{"compound": "InGaZnO4 with an amorphous structure", "system": "O atom (bonded to 2 In and 2 Zn; 3.04 Å from the defect) at an O vacancy holding one H (charge +1; as H on metal; the missing O was bonded to 1 In and 2 Ga; nearest metals Ga at 1.9 Å, Ga at 2.1 Å, In at 2.3 Å, Zn at 2.8 Å and Zn at 3.1 Å)", "method": "r2SCAN", "remark": "not checked against measurements; a learned potential made the glass; includes a lasting rearrangement of the glass; without the cell's charged background, about 0.2 eV higher per unit of positive charge; with the core hole its sign may differ", "O 1s BE shift (initial state only) vs. mean O BE of the defect-free film [eV]": -0.02, "initial-state O 1s core-level shift (CLS) from the same atom's binding energy in the pristine structure [eV]": -0.10}